Relaxed structures from a DFT study of an O vacancy near the interface of nitrided SiO2 on Si(001)

They can include metastable forms and reference structures, such as a clean host or a free molecule. Learned potentials proposed many of the starting structures, and made any amorphous part.

A periodic cell (H5N9O78Si169), relaxed in r2SCAN:
261
Lattice="12.1738 0 0 0 12.1738 0 0.1774 0.0424 29.7856" pbc="T T T"
O 0.746 5.772 0.131
O 4.853 9.832 0.145
O 7.203 2.593 0.324
Si 10.687 11.713 0.339
Si 1.607 0.285 0.376
Si 8.752 3.05 0.571
O 1.283 3.412 0.649
Si 4.033 5.375 0.558
Si 10.763 7.884 0.595
Si 6.352 10.349 0.593
Si 5.772 1.908 0.679
Si 8.487 6.981 0.727
Si 3.403 9.263 0.696
Si 0.072 6.343 1.557
Si 9.784 1.255 1.736
Si 1.409 2.208 1.753
Si 10.935 9.871 1.819
Si 4.85 3.66 1.914
Si 8.61 4.962 1.903
Si 3.752 7.288 1.871
Si 7.342 8.635 1.895
Si 6.101 0.02 1.994
Si 2.415 10.92 1.957
Si 11.639 1.838 3.103
Si 10.562 5.441 3.097
Si 1.836 6.754 3.124
Si 8.02 0.609 3.217
Si 6.734 4.321 3.208
Si 5.553 7.915 3.24
Si 9.155 9.279 3.247
Si 0.594 10.298 3.248
Si 3.074 2.968 3.259
Si 4.236 11.63 3.293
Si 0.037 0.024 4.532
Si 7.378 2.469 4.537
Si 11.057 3.647 4.526
Si 2.428 4.884 4.491
Si 9.855 7.327 4.451
Si 6.145 6.106 4.605
Si 1.252 8.504 4.59
Si 4.898 9.756 4.57
Si 3.701 1.238 4.686
Si 8.577 11.024 4.663
Si 9.209 3.077 5.894
Si 0.662 4.277 5.919
Si 4.269 5.489 5.887
Si 8.026 6.721 5.873
Si 11.602 7.918 5.924
Si 3.088 9.133 5.931
Si 6.722 10.378 5.943
Si 1.839 0.619 5.957
Si 5.573 1.856 5.952
Si 10.431 11.61 5.962
Si 6.144 0.022 7.311
Si 9.81 1.267 7.29
Si 1.267 2.47 7.298
Si 4.919 3.69 7.279
Si 8.604 4.907 7.266
Si 0.048 6.102 7.285
Si 3.695 7.303 7.282
Si 7.378 8.534 7.26
Si 11.024 9.753 7.292
Si 2.476 10.958 7.291
Si 7.988 0.628 8.641
Si 6.756 4.314 8.625
Si 5.542 7.915 8.622
Si 9.187 9.151 8.641
Si 4.305 11.582 8.646
Si 11.625 1.869 8.662
Si 3.099 3.073 8.652
Si 10.411 5.514 8.654
Si 1.874 6.712 8.655
Si 0.674 10.34 8.664
Si 0.071 0.015 9.988
Si 3.693 1.236 9.995
Si 7.374 2.47 9.965
Si 11.037 3.705 10.012
Si 2.516 4.908 10.03
Si 6.158 6.125 10.025
Si 9.794 7.337 10.025
Si 1.269 8.52 10.044
Si 4.91 9.738 9.991
Si 8.585 10.972 10.003
Si 5.537 1.859 11.303
Si 9.198 3.095 11.326
Si 6.739 10.349 11.336
Si 10.431 11.573 11.341
Si 1.884 0.607 11.373
Si 0.693 4.293 11.383
Si 4.337 5.549 11.412
Si 7.979 6.726 11.404
Si 11.607 7.937 11.41
Si 3.098 9.132 11.399
Si 9.845 1.264 12.628
Si 6.091 12.188 12.638
Si 1.327 2.451 12.715
Si 4.998 3.684 12.685
Si 8.596 4.876 12.747
Si 12.23 6.101 12.757
Si 3.727 7.368 12.838
Si 7.351 8.56 12.753
Si 11.006 9.784 12.768
Si 2.446 10.945 12.761
Si 7.965 0.662 13.86
Si 11.662 1.829 14.036
Si 3.204 3.058 14.025
Si 6.782 4.261 14.12
Si 10.427 5.425 14.121
Si 1.842 6.742 14.148
Si 9.167 9.194 14.108
Si 4.294 11.563 14.059
Si 5.584 7.994 14.215
Si 0.628 10.36 14.194
Si 8.539 11.144 15.324
Si 3.781 1.237 15.398
Si 7.419 2.366 15.362
Si 2.538 4.849 15.367
Si 9.8 7.294 15.373
Si 12.212 0.065 15.516
Si 11.058 3.581 15.488
Si 6.18 6.059 15.51
Si 1.201 8.531 15.601
Si 4.999 9.902 15.588
Si 10.144 0.025 16.675
Si 1.88 0.928 16.74
Si 5.777 1.298 16.654
Si 9.378 2.429 16.665
Si 0.894 3.879 16.708
Si 4.182 5.826 16.732
Si 7.95 6.987 16.736
Si 3.211 8.901 16.811
Si 6.665 11.247 16.768
Si 11.398 8.059 16.878
O 3.723 7.364 17.035
O 7.296 8.512 17.041
H 10.807 9.426 16.96
O 1.401 2.415 17.284
H 5.59 1.891 18.004
O 0.739 4.905 17.966
O 2.331 12.158 18.009
O 9.016 3.245 18.09
O 4.227 5.168 18.23
N 10.027 11.368 18.22
O 0.449 10.438 18.398
N 7.261 10.806 18.437
N 3.036 9.497 18.453
Si 7.073 9.107 18.552
Si 1.98 10.798 18.825
Si 8.406 6.674 19.03
O 5.587 8.737 19.031
O 8.186 1.114 19.248
Si 11.18 7.441 19.222
Si 11.222 10.554 19.194
Si 8.58 11.686 19.172
Si 8.367 2.713 19.483
Si 0.84 5.225 19.547
O 7.132 5.827 19.533
O 8.13 8.26 19.463
Si 4.093 8.746 19.618
Si 3.808 5.598 19.744
N 9.945 6.184 19.67
O 0.416 6.79 19.745
O 6.886 3.281 19.877
O 3.724 7.202 19.956
N 10.886 8.992 19.999
O 2.339 4.991 20.094
O 11.881 4.328 20.279
O 1.986 11.046 20.419
O 11.327 11.607 20.449
Si 6.536 4.725 20.543
Si 10.362 4.782 20.694
O 4.941 4.923 20.688
N 9.368 3.31 20.777
O 4.071 9.634 20.981
Si 9.845 11.687 21.16
Si 2.926 10.576 21.646
Si 10.552 9.035 21.719
O 7.339 4.989 21.93
O 9.628 0.867 21.951
O 10.491 5.291 22.248
O 9.915 10.458 22.189
Si 9.259 2.391 22.275
O 9.41 8.033 22.273
O 3.467 11.94 22.318
O 11.91 8.752 22.546
O 2.17 9.68 22.746
O 5.836 0.533 23.069
O 7.827 2.274 23.07
O 10.399 2.92 23.28
Si 7.024 5.612 23.388
Si 10.992 4.405 23.514
O 5.432 5.45 23.459
Si 4.306 0.324 23.565
O 0.426 4.371 23.593
O 7.367 7.186 23.569
Si 0.89 9.19 23.58
Si 8.71 8.091 23.749
Si 6.977 1.23 23.994
O 2.885 5.22 24
O 3.84 1.77 24.167
O 8.386 9.583 24.331
O 7.898 0.04 24.539
O 7.786 4.759 24.535
O 1.252 7.916 24.509
Si 4.359 5.406 24.634
O 0.43 10.382 24.553
Si 1.559 4.621 24.706
H 9.6 7.437 24.701
O 4.189 11.396 24.747
O 10.378 4.942 24.904
O 10.283 11.419 25.018
Si 8.727 10.967 25.124
O 6.172 1.938 25.253
Si 4.616 2.449 25.452
O 4.644 4.073 25.514
O 4.522 6.786 25.462
O 1.865 3.291 25.564
Si 8.968 4.614 25.638
Si 11.654 10.94 25.721
O 1.068 5.66 25.818
Si 0.819 7.227 25.909
O 5.366 9.38 25.908
Si 4.37 10.651 26.152
O 9.008 3.123 26.268
O 11.43 7.388 26.25
Si 5.249 7.844 26.455
O 0.311 12.073 26.506
O 2.979 10.013 26.705
O 8.382 10.773 26.691
O 8.732 5.66 26.827
O 6.716 7.327 26.818
O 11.251 9.858 26.844
N 3.757 2.034 26.909
Si 2.278 2.93 27.088
O 1.651 7.816 27.15
O 9.18 8.209 27.287
Si 10.781 8.404 27.321
O 4.858 11.744 27.263
O 10.776 1.506 27.504
Si 8.136 6.992 27.49
Si 9.364 2.266 27.604
O 4.249 7.922 27.731
Si 2.835 8.732 27.699
Si 12.22 0.857 27.784
H 7.246 1.327 27.818
O 1.14 2.026 27.757
N 8.215 1.038 27.877
Si 4.2 0.839 28.057
O 2.331 4.249 28.054
Si 8.441 11.536 28.117
O 9.505 3.325 28.841
O 11.337 8.133 28.801
O 9.864 11.314 28.891
O 2.937 0.4 28.975
O 5.333 1.481 29.019
O 7.294 10.824 29.01
O 7.935 6.744 29.061
H 5.118 5.614 29.182
O 2.539 9.16 29.217
N 0.2 0.107 29.358
Si 2.089 4.699 29.611

A periodic cell (H5N9O78Si169, charge +2), relaxed in r2SCAN:
261
Lattice="12.1738 0 0 0 12.1738 0 0.1774 0.0424 29.7856" pbc="T T T"
O 0.735 5.804 0.134
O 4.84 9.818 0.096
Si 1.639 0.32 0.382
O 7.206 2.595 0.394
Si 10.699 11.746 0.353
Si 8.745 3.083 0.602
Si 4.021 5.386 0.565
Si 10.739 7.927 0.609
Si 3.374 9.272 0.637
Si 6.328 10.352 0.572
Si 5.754 1.947 0.701
O 1.254 3.437 0.672
Si 8.477 6.992 0.768
Si 0.059 6.375 1.553
Si 9.784 1.274 1.756
Si 1.414 2.234 1.772
Si 10.921 9.899 1.848
Si 3.731 7.307 1.861
Si 7.321 8.653 1.912
Si 2.418 10.923 1.949
Si 6.072 0.023 1.988
Si 4.846 3.695 1.95
Si 8.605 4.98 1.955
Si 11.645 1.834 3.114
Si 10.57 5.45 3.109
Si 1.825 6.766 3.123
Si 8.004 0.605 3.204
Si 6.73 4.327 3.237
Si 5.529 7.923 3.238
Si 0.597 10.306 3.247
Si 3.075 2.982 3.28
Si 9.138 9.292 3.259
Si 4.228 11.62 3.297
Si 0.035 0.022 4.548
Si 7.365 2.458 4.548
Si 11.059 3.647 4.534
Si 2.419 4.897 4.505
Si 9.848 7.328 4.462
Si 6.131 6.117 4.619
Si 1.246 8.506 4.599
Si 4.889 9.751 4.588
Si 3.689 1.232 4.693
Si 8.559 11.031 4.675
Si 9.208 3.06 5.888
Si 0.66 4.267 5.928
Si 4.264 5.481 5.896
Si 8.02 6.713 5.876
Si 11.595 7.913 5.929
Si 3.079 9.121 5.942
Si 1.835 0.604 5.969
Si 5.567 1.833 5.955
Si 6.715 10.366 5.954
Si 10.423 11.596 5.965
Si 9.802 1.252 7.294
Si 1.262 2.454 7.305
Si 4.911 3.668 7.278
Si 8.595 4.885 7.263
Si 12.215 6.088 7.289
Si 3.69 7.291 7.293
Si 7.377 8.518 7.269
Si 11.013 9.739 7.302
Si 2.467 10.941 7.305
Si 6.134 12.178 7.324
Si 7.985 0.601 8.645
Si 6.754 4.277 8.62
Si 10.401 5.486 8.649
Si 5.546 7.885 8.623
Si 11.618 1.843 8.661
Si 3.098 3.044 8.652
Si 1.87 6.681 8.655
Si 9.185 9.122 8.651
Si 0.664 10.311 8.672
Si 4.301 11.552 8.654
Si 3.685 1.204 9.996
Si 7.366 2.434 9.971
Si 11.027 3.675 10.008
Si 2.513 4.874 10.023
Si 6.157 6.083 10.015
Si 9.787 7.299 10.027
Si 1.26 8.482 10.039
Si 4.911 9.702 9.988
Si 8.581 10.944 10.01
Si 0.059 12.163 9.989
Si 5.531 1.818 11.308
Si 9.195 3.053 11.329
Si 6.737 10.307 11.336
Si 10.427 11.535 11.348
Si 1.875 0.572 11.365
Si 0.69 4.255 11.372
Si 4.339 5.497 11.402
Si 7.975 6.664 11.399
Si 11.604 7.878 11.411
Si 3.099 9.079 11.38
Si 9.847 1.224 12.641
Si 6.079 12.142 12.64
Si 1.319 2.419 12.702
Si 5 3.639 12.69
Si 7.339 8.499 12.729
Si 2.445 10.891 12.72
Si 8.598 4.822 12.753
Si 12.222 6.041 12.762
Si 3.716 7.304 12.813
Si 11.01 9.73 12.752
Si 7.955 0.624 13.864
Si 11.674 1.798 14.048
Si 3.191 3.017 14.017
Si 4.267 11.506 14.041
Si 6.793 4.189 14.132
Si 10.429 5.343 14.147
Si 1.845 6.673 14.146
Si 9.163 9.111 14.07
Si 5.568 7.916 14.188
Si 0.657 10.282 14.156
Si 8.519 11.049 15.264
Si 3.771 1.193 15.368
Si 7.407 2.299 15.411
Si 2.517 4.785 15.38
Si 9.806 7.233 15.357
Si 0.109 12.169 15.45
Si 6.183 5.998 15.49
Si 4.946 9.806 15.535
Si 11.031 3.503 15.553
Si 1.21 8.461 15.583
Si 10.203 12.082 16.534
Si 5.75 1.204 16.645
Si 1.903 0.869 16.723
Si 9.372 2.209 16.715
Si 4.187 5.752 16.729
Si 7.96 6.918 16.726
Si 6.596 11.141 16.685
Si 0.886 3.81 16.764
Si 3.2 8.815 16.836
Si 11.415 7.988 16.86
H 10.841 9.36 16.915
O 3.727 7.285 17.045
O 7.284 8.423 17.055
O 1.4 2.335 17.297
O 2.391 12.068 17.947
H 5.581 1.732 18.027
O 0.741 4.813 18.038
N 10.018 11.23 18.095
O 4.271 5.08 18.212
O 9.123 2.813 18.267
Si 8.435 11.886 18.329
O 0.463 10.42 18.365
N 7.196 10.705 18.376
N 3.018 9.4 18.478
Si 7.054 9.003 18.572
Si 1.999 10.747 18.807
Si 8.45 6.542 19.01
O 5.567 8.704 19.072
Si 11.212 10.53 19.109
Si 11.222 7.417 19.219
O 7.299 5.483 19.42
O 8.068 8.096 19.481
Si 0.907 5.214 19.599
Si 3.899 5.488 19.745
N 10.007 6.147 19.687
O 0.48 6.793 19.733
Si 4.076 8.66 19.663
Si 8.595 2.514 19.751
O 8.776 0.741 19.922
N 10.87 8.999 19.913
O 3.818 7.089 19.985
O 7.065 2.981 20.066
O 2.411 4.935 20.107
O 11.292 11.724 20.267
O 11.972 4.377 20.43
O 2.004 11.072 20.382
Si 6.656 4.517 20.543
O 5.057 4.742 20.616
Si 10.444 4.815 20.796
N 9.548 3.277 20.942
O 3.982 9.536 21.028
Si 9.904 12.101 20.996
O 9.304 10.662 21.386
Si 10.252 9.299 21.506
Si 2.86 10.539 21.648
O 7.424 4.961 21.902
O 10.042 0.925 22.206
O 9.274 8.215 22.159
O 10.469 5.387 22.331
O 3.45 11.86 22.365
Si 9.45 2.412 22.482
O 11.49 9.492 22.531
O 1.95 9.66 22.645
O 5.827 0.63 22.997
O 7.957 2.199 23.095
O 5.498 5.457 23.387
Si 7.094 5.589 23.362
Si 4.318 0.35 23.544
O 10.484 3.056 23.506
Si 0.61 9.416 23.5
Si 11.01 4.579 23.638
O 7.476 7.145 23.61
O 0.435 4.612 23.657
Si 8.756 8.145 23.706
O 2.947 5.28 23.917
Si 6.97 1.239 23.982
O 3.819 1.791 24.143
O 0.683 8.007 24.309
O 8.422 9.623 24.309
O 7.82 4.695 24.498
H 9.786 7.55 24.549
Si 4.418 5.452 24.561
O 0.494 10.577 24.601
O 7.806 12.185 24.567
Si 1.629 4.793 24.715
O 4.328 11.461 24.76
O 10.357 5.102 25.01
O 10.255 11.499 24.99
Si 8.714 10.996 25.139
O 6.166 1.987 25.212
Si 4.607 2.496 25.411
O 4.601 6.848 25.353
O 4.658 4.12 25.458
O 1.86 3.447 25.575
Si 8.941 4.646 25.671
Si 11.606 10.995 25.731
O 1.28 5.918 25.796
Si 0.658 7.383 25.815
O 5.385 9.433 25.978
Si 4.459 10.759 26.19
O 9.036 3.154 26.287
O 11.334 7.259 26.39
Si 5.183 7.883 26.453
O 0.228 12.06 26.619
O 11.131 9.793 26.69
O 8.398 10.793 26.709
O 8.565 5.663 26.839
O 3.04 10.235 26.764
N 3.751 2.1 26.88
O 1.468 8.239 26.906
O 6.59 7.358 26.984
Si 2.274 2.997 27.073
O 9.087 8.198 27.328
Si 10.689 8.395 27.332
O 4.963 11.869 27.281
O 10.782 1.591 27.596
Si 9.355 2.315 27.639
Si 8.038 6.992 27.555
O 4.04 7.917 27.605
Si 2.737 8.889 27.614
O 1.153 2.056 27.72
Si 12.214 0.915 27.835
H 7.248 1.336 27.776
N 8.219 1.067 27.892
Si 4.214 0.929 28.049
O 2.316 4.286 28.076
Si 8.457 11.566 28.128
O 11.271 8.271 28.825
O 9.455 3.39 28.869
O 9.894 11.354 28.888
O 2.96 0.453 28.974
O 5.308 1.612 29.029
O 7.321 10.841 29.03
O 7.915 6.703 29.128
H 5.103 5.621 29.187
O 2.482 9.193 29.179
N 0.218 0.167 29.408
Si 2.072 4.72 29.629

A periodic cell (H5N9O78Si169, charge +2), relaxed in HSE06:
261
Lattice="12.1738 0 0 0 12.1738 0 0.1774 0.0424 29.7856" pbc="T T T"
O 0.734 5.762 0.144
O 4.88 9.831 0.172
O 7.219 2.595 0.343
Si 1.622 0.301 0.389
Si 10.708 11.724 0.355
Si 8.765 3.053 0.59
Si 4.02 5.377 0.576
Si 10.756 7.903 0.62
Si 6.372 10.358 0.62
Si 5.782 1.922 0.689
O 1.274 3.408 0.673
Si 3.43 9.279 0.728
Si 8.492 6.994 0.766
Si 0.069 6.35 1.561
Si 9.794 1.258 1.753
Si 1.409 2.209 1.776
Si 10.942 9.885 1.842
Si 4.854 3.667 1.925
Si 8.614 4.964 1.918
Si 3.753 7.291 1.887
Si 7.349 8.646 1.928
Si 6.104 0.032 2.009
Si 2.428 10.935 1.973
Si 11.643 1.837 3.121
Si 10.566 5.448 3.103
Si 1.835 6.759 3.13
Si 8.026 0.611 3.227
Si 6.737 4.323 3.217
Si 3.081 2.968 3.27
Si 5.554 7.915 3.256
Si 9.163 9.29 3.268
Si 0.605 10.303 3.26
Si 4.244 11.64 3.31
Si 0.039 0.023 4.543
Si 7.379 2.47 4.54
Si 11.06 3.651 4.531
Si 2.43 4.886 4.492
Si 9.857 7.329 4.455
Si 6.147 6.105 4.613
Si 1.254 8.504 4.597
Si 4.898 9.758 4.578
Si 3.704 1.241 4.7
Si 8.575 11.03 4.677
Si 9.209 3.078 5.891
Si 0.668 4.273 5.92
Si 4.269 5.486 5.887
Si 8.028 6.72 5.874
Si 11.602 7.915 5.925
Si 3.089 9.13 5.935
Si 6.721 10.375 5.949
Si 1.84 0.615 5.963
Si 5.578 1.855 5.956
Si 10.432 11.609 5.968
Si 6.141 0.018 7.312
Si 9.807 1.267 7.286
Si 1.268 2.463 7.297
Si 4.918 3.685 7.276
Si 8.602 4.903 7.262
Si 0.049 6.096 7.278
Si 3.695 7.298 7.281
Si 7.376 8.529 7.258
Si 11.02 9.748 7.289
Si 2.474 10.95 7.292
Si 7.987 0.623 8.634
Si 3.101 3.061 8.648
Si 6.753 4.306 8.617
Si 10.41 5.506 8.643
Si 1.873 6.699 8.645
Si 5.542 7.907 8.619
Si 9.185 9.143 8.635
Si 4.303 11.573 8.643
Si 11.621 1.864 8.653
Si 0.67 10.327 8.658
Si 3.694 1.223 9.992
Si 7.369 2.462 9.955
Si 11.033 3.697 10
Si 2.51 4.893 10.017
Si 6.152 6.112 10.014
Si 9.79 7.325 10.011
Si 1.261 8.501 10.03
Si 4.904 9.728 9.983
Si 8.58 10.963 9.99
Si 0.063 12.181 9.969
Si 5.542 1.846 11.302
Si 9.193 3.087 11.31
Si 6.737 10.337 11.322
Si 10.428 11.557 11.322
Si 1.871 0.599 11.35
Si 0.685 4.281 11.37
Si 4.328 5.53 11.394
Si 7.978 6.705 11.383
Si 11.602 7.911 11.397
Si 3.088 9.112 11.38
Si 9.848 1.252 12.599
Si 6.098 12.17 12.635
Si 1.325 2.441 12.696
Si 4.99 3.67 12.674
Si 8.594 4.862 12.733
Si 7.339 8.536 12.72
Si 11.003 9.763 12.739
Si 2.424 10.932 12.722
Si 12.22 6.076 12.753
Si 3.706 7.341 12.812
Si 7.989 0.652 13.854
Si 11.652 1.822 14.01
Si 3.189 3.053 14.009
Si 4.265 11.55 14.013
Si 6.777 4.256 14.098
Si 10.418 5.391 14.123
Si 1.829 6.718 14.138
Si 9.169 9.141 14.061
Si 5.571 7.952 14.166
Si 0.62 10.329 14.171
Si 7.388 2.354 15.339
Si 8.53 11.073 15.278
Si 3.743 1.214 15.357
Si 2.518 4.83 15.366
Si 9.789 7.267 15.363
Si 12.234 0.062 15.468
Si 11.054 3.538 15.494
Si 6.165 6.044 15.491
Si 4.927 9.845 15.495
Si 1.193 8.511 15.586
Si 5.746 1.265 16.592
Si 6.579 11.198 16.593
Si 10.141 12.136 16.629
Si 1.875 0.918 16.749
Si 9.323 2.393 16.656
Si 0.886 3.853 16.722
Si 4.172 5.804 16.718
Si 7.933 6.978 16.714
Si 3.195 8.868 16.801
Si 11.381 8.072 16.854
O 3.721 7.343 17.027
O 7.295 8.515 17.004
H 10.798 9.445 16.953
O 1.393 2.392 17.298
H 5.611 1.769 17.987
O 0.718 4.87 17.983
O 2.326 12.143 18.01
O 9.008 3.097 18.138
O 4.244 5.151 18.215
N 7.208 10.831 18.305
N 10.046 11.337 18.288
N 3.051 9.48 18.442
O 0.465 10.416 18.386
Si 7.08 9.114 18.5
Si 8.477 11.899 18.536
Si 2.006 10.778 18.819
Si 8.413 6.683 19.012
O 5.609 8.795 19.023
Si 11.195 7.444 19.19
Si 11.258 10.51 19.188
O 8.145 8.284 19.415
O 8.307 1.007 19.506
Si 0.859 5.237 19.546
Si 8.403 2.681 19.571
O 7.189 5.791 19.551
Si 4.115 8.742 19.609
Si 3.84 5.588 19.726
N 9.961 6.216 19.667
O 0.433 6.808 19.707
O 6.924 3.24 19.929
O 3.787 7.193 19.933
N 10.922 9.011 20.017
O 2.36 5.013 20.081
O 11.901 4.375 20.324
O 1.999 11.013 20.415
O 11.534 11.707 20.363
Si 6.563 4.707 20.564
Si 10.39 4.842 20.724
O 4.969 4.902 20.665
N 9.412 3.34 20.817
O 4.079 9.614 20.979
Si 10.603 11.885 21.595
Si 10.607 9.001 21.718
Si 2.942 10.549 21.651
O 9.949 1.008 22.032
O 7.347 4.973 21.956
O 9.348 8.175 22.236
O 10.124 10.536 22.179
Si 9.307 2.499 22.341
O 10.49 5.369 22.269
O 3.455 11.917 22.326
O 11.927 8.684 22.562
O 2.156 9.654 22.73
O 7.867 2.178 22.994
O 5.824 0.52 23.053
O 10.382 3.05 23.374
Si 7.04 5.614 23.414
O 5.447 5.513 23.46
Si 4.298 0.312 23.573
O 0.413 4.481 23.648
Si 10.988 4.539 23.581
O 7.436 7.174 23.593
Si 0.897 9.184 23.605
Si 8.721 8.146 23.758
Si 6.961 1.214 23.975
O 2.896 5.254 23.986
O 3.835 1.759 24.162
O 8.384 9.635 24.315
O 7.889 0.05 24.543
O 7.789 4.726 24.536
O 0.373 10.447 24.452
Si 4.367 5.436 24.63
H 9.709 7.539 24.64
O 1.229 7.969 24.592
Si 1.589 4.67 24.736
O 4.19 11.388 24.748
O 10.337 5.066 24.947
O 10.271 11.456 24.984
O 6.174 1.968 25.199
Si 8.717 10.995 25.155
Si 4.613 2.463 25.436
O 4.652 4.083 25.47
O 4.518 6.8 25.475
O 1.886 3.322 25.559
Si 8.947 4.629 25.678
Si 11.634 10.942 25.695
O 1.157 5.702 25.871
O 5.35 9.39 25.93
Si 0.821 7.246 25.99
Si 4.363 10.665 26.171
O 9.058 3.137 26.279
O 11.428 7.321 26.32
Si 5.223 7.859 26.482
O 0.292 12.035 26.515
O 11.215 9.802 26.734
O 2.971 10.038 26.721
O 8.406 10.797 26.714
N 3.776 2.06 26.902
O 8.64 5.642 26.865
O 6.681 7.344 26.86
Si 2.286 2.937 27.088
O 1.612 7.883 27.221
O 9.154 8.184 27.246
Si 10.75 8.385 27.324
O 4.85 11.77 27.261
O 10.792 1.504 27.498
Si 8.097 6.998 27.526
Si 9.39 2.275 27.625
O 1.152 2 27.702
O 4.214 7.933 27.743
Si 2.825 8.775 27.738
Si 12.228 0.845 27.787
N 8.236 1.053 27.895
H 7.271 1.355 27.92
Si 4.213 0.87 28.066
O 2.321 4.229 28.079
Si 8.464 11.556 28.151
O 11.277 8.205 28.819
O 9.528 3.324 28.863
O 9.896 11.324 28.895
O 2.953 0.45 28.992
O 5.355 1.503 29.018
O 7.325 10.841 29.044
O 7.936 6.784 29.098
H 5.097 5.619 29.196
O 2.56 9.213 29.252
N 0.218 0.119 29.365
Si 2.077 4.691 29.634
